DFT results

rhombohedral TiAlCu₃ (R3m), R3m chemical order, 57% hetero-pairs by r2SCAN => lattice parameter a 4.211 Å, lattice constant c 12.86 Å, density 6.699 g cm⁻³, mean nearest-neighbour (NN) spacing 2.488 Å
orthorhombic HfO₃ (Cmcm) by r2SCAN (remark: doubtful) => harmonic average of the effective mass of holes over crystal directions 3.353 m_e
monoclinic Hf₂Co₇ (C2/m) by MACE-MPA-0 (machine-learned potential) => E_form -0.26 eV per atom
trigonal RbCoO₆Br (P312), in the RbCoO₆I lattice by r2SCAN => magnetization M 0.11 Bohr magnetons per atom
trigonal FePb₂C₆N₆ (P3̄) by r2SCAN+rVV10 => effective mass of electrons 1.47 m_e
trigonal SrCuTeO₆ (P3̄1c), (0001)-plane biaxial strain: +2.4%, cell clamped out of plane by r2SCAN => calculated E_gap 0.00 eV
tetragonal Ti₆CoPt (I4/mmm), biaxial ε∥ = -1%, (001) plane by MS-PBEl => calculated E_gap 0.00 eV
tetragonal MgSnSb₂ (I4̄2d) by PET-OMAD-S (machine-learned potential) => volume 34.3 Å3/atom